Relaxed structures from a DFT study of interstitial Zn at the Ga core of the 30° Shockley partial in GaP (F-43m)

They can include metastable forms and reference structures, such as a clean host or a free molecule. Learned potentials proposed many of the starting structures, and made any amorphous part.

The defect in the perfect supercell (Ga288P288Zn, charge +2), relaxed in r2SCAN:
577
Lattice="20.0321 -18.8864 0 20.0321 18.8864 0 0 0 15.4207" pbc="T T T"
P 20.033 -16.525 0
Ga 22.26 -15.743 0
P 15.583 -13.372 0
P 22.253 -13.383 0
Ga 17.809 -12.588 0
Ga 24.477 -12.606 0
P 11.129 -10.23 0
P 17.806 -10.229 0
P 24.466 -10.244 0
Ga 26.691 -9.495 0
Ga 13.355 -9.443 0
Ga 20.03 -9.443 0
P 13.354 -7.083 0
P 20.027 -7.083 0
P 26.594 -7.124 0
Ga 28.75 -6.358 0.001
Ga 8.905 -6.297 0
Ga 15.578 -6.296 0
Ga 22.246 -6.292 0
P 8.904 -3.937 0
P 15.579 -3.936 0
P 22.253 -3.933 0
P 28.935 -3.936 0.001
P 35.632 -3.926 0.001
Ga 11.129 -3.151 0
Ga 4.457 -3.149 0
Ga 17.803 -3.148 0
Ga 24.47 -3.139 0
Ga 31.163 -2.967 0.002
P 4.453 -0.789 0
P 11.129 -0.79 0
P 17.804 -0.787 0
P 24.478 -0.784 0
P 37.843 -0.782 0
P 31.161 -0.676 -0.001
Ga 0.01 0.004 0
Ga 6.68 -0.005 0
Ga 13.354 -0.006 0
Ga 20.027 0.001 0
Ga 26.697 0.009 0
Ga 33.427 0.03 0
P 6.676 2.357 0
P 13.354 2.358 0
P 20.031 2.361 0
P 26.707 2.364 0
P 33.393 2.378 0
Ga 8.902 3.136 0
Ga 15.58 3.14 0
Ga 22.255 3.149 0
Ga 28.929 3.156 0
Ga 35.623 3.159 0
P 8.9 5.502 0
P 15.583 5.504 0
P 22.258 5.509 0
P 28.935 5.512 0
Ga 11.128 6.263 0
Ga 17.809 6.29 0
Ga 24.483 6.296 0
Ga 31.161 6.298 0
P 11.128 8.635 0
P 17.81 8.653 0
P 24.485 8.656 0
Ga 13.346 9.408 0
Ga 20.039 9.441 0
Ga 26.711 9.444 0
P 13.354 11.806 0
P 20.037 11.802 0
P 26.711 11.803 0
Ga 15.614 12.613 0
Ga 22.266 12.591 0
P 22.261 14.951 0
Ga 17.837 15.75 0
Ga 18.924 -15.738 1.928
P 18.919 -13.378 1.928
P 25.596 -13.38 1.928
Ga 14.47 -12.588 1.929
Ga 21.144 -12.594 1.929
P 14.468 -10.229 1.928
P 21.141 -10.233 1.929
P 27.82 -10.233 1.932
Ga 10.017 -9.443 1.928
Ga 16.693 -9.443 1.928
Ga 23.363 -9.45 1.932
P 10.017 -7.084 1.928
P 16.692 -7.083 1.928
P 23.35 -7.087 1.933
P 30.046 -7.082 1.927
Ga 12.242 -6.297 1.928
Ga 18.914 -6.295 1.928
P 5.566 -3.936 1.928
P 12.242 -3.936 1.928
P 18.917 -3.935 1.928
P 25.591 -3.931 1.926
P 32.275 -3.933 1.929
Ga 7.793 -3.151 1.928
Ga 14.466 -3.15 1.928
Ga 21.138 -3.145 1.929
Ga 34.537 -3.136 1.923
P 1.116 -0.786 1.928
P 7.791 -0.789 1.928
P 14.467 -0.789 1.928
P 21.142 -0.786 1.928
P 27.817 -0.784 1.925
P 34.502 -0.783 1.932
Ga 3.344 -0.001 1.928
Ga 10.017 -0.006 1.928
Ga 16.691 -0.003 1.928
Ga 23.363 0.005 1.929
Ga 36.738 0.006 1.93
P 3.34 2.36 1.928
P 10.015 2.357 1.928
P 16.693 2.359 1.928
P 23.369 2.362 1.928
P 30.046 2.378 1.932
P 36.727 2.363 1.928
Ga 5.566 3.142 1.928
Ga 12.242 3.136 1.929
Ga 18.918 3.146 1.928
Ga 25.592 3.152 1.929
Ga 32.277 3.157 1.932
P 12.242 5.502 1.93
P 18.92 5.507 1.928
P 25.596 5.509 1.928
P 32.275 5.512 1.928
Ga 7.79 6.282 1.93
Ga 14.469 6.282 1.925
Ga 21.146 6.294 1.928
Ga 27.821 6.299 1.928
P 14.472 8.654 1.926
P 21.147 8.655 1.928
P 27.823 8.657 1.928
Ga 10.018 9.408 1.92
Ga 16.704 9.436 1.927
Ga 23.374 9.443 1.927
P 16.697 11.8 1.926
P 23.373 11.803 1.928
Ga 18.933 12.593 1.925
Ga 25.601 12.59 1.928
P 18.926 14.953 1.93
Ga 21.157 15.741 1.929
Ga 25.557 -6.286 1.962
Ga 27.807 -3.137 1.96
Ga 30.027 0.03 1.961
Ga 32.361 -6.352 2.076
P 20.034 -16.525 3.856
Ga 22.261 -15.74 3.856
P 15.581 -13.377 3.855
P 22.258 -13.379 3.856
Ga 17.807 -12.59 3.856
Ga 24.482 -12.597 3.856
P 11.13 -10.23 3.855
P 17.805 -10.231 3.855
P 24.481 -10.233 3.856
Ga 26.702 -9.452 3.862
Ga 13.355 -9.442 3.856
Ga 20.029 -9.444 3.857
P 13.354 -7.083 3.855
P 20.024 -7.084 3.857
P 26.707 -7.087 3.857
Ga 8.905 -6.297 3.855
Ga 15.579 -6.296 3.856
Ga 22.243 -6.294 3.863
Ga 28.915 -6.275 3.881
P 8.904 -3.937 3.855
P 15.579 -3.936 3.855
P 22.254 -3.934 3.855
P 28.926 -3.927 3.87
P 35.615 -3.93 3.859
Ga 11.129 -3.151 3.855
Ga 4.457 -3.149 3.856
Ga 17.803 -3.148 3.855
Ga 24.473 -3.14 3.861
Ga 31.138 -3.135 3.882
P 4.453 -0.788 3.856
P 11.129 -0.789 3.855
P 17.805 -0.788 3.855
P 24.479 -0.784 3.856
P 31.165 -0.783 3.857
P 37.842 -0.784 3.857
Ga 0.008 0.003 3.856
Ga 6.68 -0.004 3.855
Ga 13.354 -0.005 3.856
Ga 20.027 0.001 3.856
Ga 26.699 0.006 3.86
Ga 33.392 0.01 3.862
P 6.677 2.358 3.856
P 13.354 2.358 3.856
P 20.031 2.361 3.855
P 26.708 2.363 3.855
P 33.389 2.364 3.856
Ga 8.902 3.138 3.856
Ga 15.579 3.142 3.854
Ga 22.255 3.149 3.855
Ga 28.93 3.16 3.862
Ga 35.617 3.152 3.857
P 8.901 5.503 3.857
P 15.581 5.507 3.854
P 22.258 5.508 3.855
P 28.935 5.514 3.857
Ga 11.125 6.281 3.855
Ga 17.808 6.291 3.855
Ga 24.483 6.296 3.855
Ga 31.162 6.299 3.857
P 11.125 8.653 3.858
P 17.809 8.655 3.855
P 24.485 8.656 3.855
Ga 13.361 9.393 3.865
Ga 20.037 9.442 3.855
Ga 26.711 9.443 3.855
P 13.41 11.764 3.943
P 20.035 11.803 3.854
P 26.711 11.803 3.855
Ga 15.63 12.601 3.865
Ga 22.264 12.591 3.854
P 22.261 14.951 3.856
Ga 17.82 15.747 3.856
Ga 18.923 -15.736 5.783
P 18.92 -13.377 5.783
P 25.595 -13.381 5.783
Ga 14.469 -12.589 5.783
Ga 21.145 -12.592 5.783
P 14.468 -10.23 5.783
P 21.144 -10.231 5.783
P 27.819 -10.235 5.785
Ga 10.017 -9.443 5.783
Ga 16.693 -9.443 5.783
Ga 23.366 -9.445 5.784
P 10.016 -7.083 5.783
P 16.691 -7.083 5.784
P 23.368 -7.084 5.783
P 30.045 -7.088 5.784
Ga 12.242 -6.297 5.783
Ga 18.913 -6.295 5.785
Ga 25.587 -6.293 5.788
Ga 32.259 -6.285 5.816
P 5.566 -3.936 5.783
P 12.242 -3.936 5.783
P 18.917 -3.935 5.783
P 25.59 -3.934 5.785
P 32.278 -3.93 5.785
Ga 7.792 -3.151 5.783
Ga 14.466 -3.15 5.783
Ga 21.138 -3.145 5.783
Ga 27.804 -3.135 5.8
Ga 34.506 -3.137 5.788
P 1.115 -0.786 5.783
P 7.791 -0.789 5.783
P 14.467 -0.788 5.783
P 21.142 -0.786 5.783
P 27.819 -0.781 5.785
P 34.503 -0.782 5.785
Ga 3.343 -0.001 5.783
Ga 10.016 -0.005 5.783
Ga 16.691 -0.003 5.782
Ga 23.363 0.004 5.784
Ga 30.043 0.008 5.788
Ga 36.733 0.007 5.784
P 3.339 2.359 5.783
P 10.015 2.357 5.783
P 16.693 2.359 5.782
P 23.369 2.362 5.783
P 30.049 2.364 5.782
P 36.728 2.363 5.783
Ga 5.565 3.143 5.783
Ga 12.24 3.14 5.783
Ga 18.918 3.146 5.782
Ga 25.592 3.151 5.783
Ga 32.275 3.153 5.784
P 12.241 5.506 5.783
P 18.919 5.508 5.782
P 25.596 5.509 5.783
P 32.275 5.51 5.783
Ga 7.787 6.286 5.784
Ga 14.469 6.278 5.786
Ga 21.146 6.295 5.782
Ga 27.821 6.299 5.785
P 14.476 8.643 5.793
P 21.146 8.655 5.782
P 27.823 8.657 5.784
Ga 10.007 9.434 5.787
Ga 16.702 9.437 5.784
Ga 23.374 9.443 5.782
P 16.709 11.801 5.793
P 23.373 11.803 5.782
Ga 18.937 12.594 5.786
Ga 25.6 12.59 5.782
P 18.922 14.953 5.784
Ga 21.152 15.741 5.783
P 20.034 -16.525 7.71
Ga 22.26 -15.74 7.71
P 15.582 -13.376 7.71
P 22.257 -13.379 7.71
Ga 17.808 -12.59 7.71
Ga 24.481 -12.596 7.71
P 11.129 -10.23 7.71
P 17.806 -10.23 7.71
P 24.481 -10.233 7.71
Ga 13.355 -9.443 7.71
Ga 20.03 -9.443 7.71
Ga 26.702 -9.449 7.71
P 13.354 -7.083 7.71
P 20.031 -7.083 7.71
P 26.704 -7.086 7.71
Ga 8.904 -6.297 7.71
Ga 15.578 -6.296 7.71
Ga 22.253 -6.295 7.71
Ga 28.92 -6.292 7.711
P 8.904 -3.937 7.71
P 15.58 -3.935 7.71
P 22.252 -3.935 7.71
P 28.934 -3.933 7.711
P 35.616 -3.932 7.711
Ga 11.129 -3.151 7.71
Ga 4.455 -3.148 7.71
Ga 17.803 -3.147 7.71
Ga 24.47 -3.143 7.71
Ga 31.153 -3.134 7.711
P 4.453 -0.788 7.71
P 11.128 -0.789 7.71
P 17.804 -0.787 7.71
P 24.48 -0.785 7.71
P 31.163 -0.781 7.71
P 37.841 -0.785 7.71
Ga 0.006 0.003 7.71
Ga 6.679 -0.004 7.71
Ga 13.353 -0.004 7.71
Ga 20.027 0.001 7.71
Ga 26.7 0.01 7.71
Ga 33.39 0.009 7.71
P 6.677 2.358 7.71
P 13.353 2.359 7.71
P 20.03 2.361 7.71
P 26.708 2.365 7.71
P 33.389 2.364 7.71
Ga 8.902 3.14 7.71
Ga 15.58 3.137 7.71
Ga 22.254 3.149 7.71
Ga 28.933 3.152 7.71
Ga 35.616 3.153 7.71
P 8.901 5.505 7.71
P 15.584 5.499 7.71
P 22.257 5.509 7.71
P 28.936 5.509 7.71
Ga 11.126 6.285 7.71
Ga 17.809 6.29 7.71
Ga 24.483 6.296 7.71
Ga 31.161 6.298 7.71
P 11.127 8.652 7.71
P 17.811 8.653 7.71
P 24.484 8.656 7.71
Ga 13.351 9.432 7.71
Ga 20.038 9.441 7.71
Ga 26.71 9.444 7.71
P 13.364 11.797 7.71
P 20.043 11.803 7.71
P 26.71 11.804 7.71
Ga 15.591 12.598 7.71
Ga 22.269 12.592 7.71
P 22.259 14.951 7.71
Ga 17.815 15.744 7.711
Ga 18.923 -15.736 9.638
P 18.92 -13.377 9.638
P 25.595 -13.381 9.638
Ga 14.469 -12.589 9.638
Ga 21.145 -12.592 9.638
P 14.468 -10.23 9.638
P 21.144 -10.231 9.638
P 27.819 -10.235 9.636
Ga 10.017 -9.443 9.638
Ga 16.693 -9.443 9.638
Ga 23.366 -9.445 9.636
P 10.016 -7.083 9.638
P 16.691 -7.083 9.637
P 23.368 -7.084 9.638
P 30.045 -7.088 9.637
Ga 12.242 -6.297 9.638
Ga 18.913 -6.295 9.636
Ga 25.587 -6.293 9.633
Ga 32.259 -6.285 9.604
P 5.566 -3.936 9.638
P 12.242 -3.936 9.638
P 18.917 -3.935 9.638
P 25.59 -3.934 9.636
P 32.278 -3.93 9.637
Ga 7.792 -3.151 9.638
Ga 14.466 -3.15 9.638
Ga 21.139 -3.145 9.638
Ga 27.803 -3.134 9.622
Ga 34.506 -3.137 9.634
P 1.115 -0.786 9.638
P 7.791 -0.789 9.638
P 14.467 -0.788 9.638
P 21.142 -0.786 9.638
P 27.819 -0.78 9.636
P 34.504 -0.782 9.636
Ga 3.343 -0.001 9.638
Ga 10.016 -0.006 9.638
Ga 16.691 -0.003 9.639
Ga 23.363 0.004 9.636
Ga 30.043 0.008 9.633
Ga 36.733 0.007 9.636
P 3.339 2.359 9.638
P 10.015 2.357 9.638
P 16.693 2.359 9.639
P 23.369 2.362 9.638
P 30.049 2.364 9.638
P 36.728 2.363 9.638
Ga 5.565 3.143 9.638
Ga 12.24 3.14 9.638
Ga 18.917 3.146 9.638
Ga 25.592 3.151 9.638
Ga 32.275 3.154 9.636
P 12.24 5.506 9.638
P 18.919 5.508 9.639
P 25.596 5.509 9.638
P 32.275 5.51 9.638
Ga 7.787 6.286 9.636
Ga 14.47 6.277 9.634
Ga 21.146 6.295 9.639
Ga 27.821 6.299 9.636
P 14.476 8.642 9.627
P 21.146 8.655 9.639
P 27.823 8.657 9.637
Ga 10.007 9.434 9.633
Ga 16.702 9.437 9.637
Ga 23.374 9.443 9.638
P 16.709 11.8 9.628
P 23.373 11.803 9.639
Ga 18.937 12.594 9.635
Ga 25.6 12.59 9.639
P 18.922 14.953 9.638
Ga 21.152 15.741 9.638
Ga 28.915 -6.274 11.541
Ga 31.137 -3.135 11.542
P 13.411 11.763 11.475
P 20.034 -16.525 11.565
Ga 22.261 -15.74 11.565
P 15.581 -13.377 11.565
P 22.258 -13.379 11.565
Ga 17.807 -12.59 11.565
Ga 24.482 -12.597 11.565
P 11.13 -10.229 11.565
P 17.805 -10.231 11.565
P 24.481 -10.233 11.565
Ga 26.702 -9.452 11.559
Ga 13.355 -9.442 11.565
Ga 20.029 -9.444 11.564
P 13.354 -7.083 11.565
P 20.024 -7.084 11.564
P 26.707 -7.087 11.564
Ga 8.905 -6.297 11.566
Ga 15.579 -6.296 11.565
Ga 22.243 -6.294 11.558
P 8.904 -3.937 11.566
P 15.579 -3.935 11.566
P 22.254 -3.934 11.566
P 28.926 -3.926 11.552
P 35.615 -3.93 11.563
Ga 11.129 -3.151 11.566
Ga 4.457 -3.149 11.565
Ga 17.803 -3.148 11.566
Ga 24.473 -3.14 11.56
P 4.453 -0.789 11.565
P 11.129 -0.789 11.565
P 17.805 -0.788 11.566
P 24.479 -0.784 11.565
P 31.165 -0.783 11.563
P 37.842 -0.784 11.564
Ga 0.008 0.003 11.565
Ga 6.68 -0.004 11.566
Ga 13.354 -0.005 11.565
Ga 20.027 0.001 11.565
Ga 26.698 0.007 11.56
Ga 33.393 0.011 11.559
P 6.677 2.358 11.565
P 13.354 2.358 11.565
P 20.031 2.361 11.566
P 26.708 2.363 11.566
P 33.389 2.364 11.564
Ga 8.902 3.138 11.565
Ga 15.579 3.142 11.567
Ga 22.255 3.149 11.565
Ga 28.929 3.16 11.559
Ga 35.617 3.152 11.564
P 8.901 5.503 11.564
P 15.581 5.507 11.566
P 22.258 5.508 11.566
P 28.935 5.514 11.564
Ga 11.125 6.281 11.566
Ga 17.808 6.291 11.566
Ga 24.483 6.296 11.566
Ga 31.162 6.299 11.564
P 11.125 8.653 11.563
P 17.808 8.654 11.565
P 24.485 8.656 11.566
Ga 13.361 9.392 11.555
Ga 20.038 9.442 11.566
Ga 26.711 9.443 11.566
P 20.034 11.803 11.566
P 26.711 11.803 11.566
Ga 15.63 12.601 11.555
Ga 22.264 12.591 11.567
P 22.261 14.951 11.565
Ga 17.819 15.746 11.565
Ga 32.363 -6.354 13.342
Ga 18.924 -15.738 13.492
P 18.919 -13.378 13.493
P 25.596 -13.38 13.493
Ga 14.47 -12.588 13.492
Ga 21.144 -12.594 13.492
P 14.468 -10.229 13.493
P 21.141 -10.233 13.492
P 27.82 -10.233 13.489
Ga 10.017 -9.443 13.493
Ga 16.693 -9.443 13.493
Ga 23.363 -9.45 13.489
P 10.017 -7.084 13.493
P 16.691 -7.083 13.493
P 23.35 -7.087 13.488
P 30.047 -7.082 13.494
Ga 12.242 -6.297 13.493
Ga 18.914 -6.295 13.493
Ga 25.557 -6.286 13.459
P 5.566 -3.936 13.493
P 12.242 -3.936 13.493
P 18.917 -3.935 13.493
P 25.591 -3.931 13.495
P 32.275 -3.934 13.493
Ga 7.793 -3.151 13.493
Ga 14.466 -3.15 13.493
Ga 21.138 -3.145 13.492
Ga 27.807 -3.137 13.462
Ga 34.536 -3.136 13.5
P 1.116 -0.786 13.493
P 7.791 -0.79 13.493
P 14.467 -0.789 13.493
P 21.142 -0.786 13.493
P 27.817 -0.784 13.495
P 34.502 -0.783 13.489
Ga 3.344 -0.001 13.493
Ga 10.017 -0.006 13.493
Ga 16.691 -0.003 13.493
Ga 23.363 0.004 13.492
Ga 30.027 0.031 13.46
Ga 36.738 0.005 13.491
P 3.34 2.36 13.493
P 10.015 2.357 13.493
P 16.693 2.359 13.493
P 23.369 2.362 13.493
P 30.046 2.379 13.489
P 36.727 2.363 13.493
Ga 5.566 3.142 13.493
Ga 12.242 3.136 13.492
Ga 18.918 3.146 13.493
Ga 25.592 3.152 13.492
Ga 32.277 3.157 13.489
P 12.242 5.502 13.491
P 18.92 5.507 13.493
P 25.596 5.509 13.493
P 32.275 5.512 13.492
Ga 7.79 6.282 13.491
Ga 14.469 6.282 13.496
Ga 21.146 6.294 13.493
Ga 27.821 6.298 13.493
P 14.472 8.654 13.495
P 21.147 8.655 13.493
P 27.823 8.657 13.493
Ga 10.018 9.407 13.501
Ga 16.704 9.435 13.494
Ga 23.374 9.443 13.493
P 16.697 11.8 13.495
P 23.373 11.803 13.493
Ga 18.933 12.593 13.495
Ga 25.601 12.59 13.493
P 18.926 14.952 13.491
Ga 21.156 15.741 13.492
Zn 31.149 -5.519 15.418
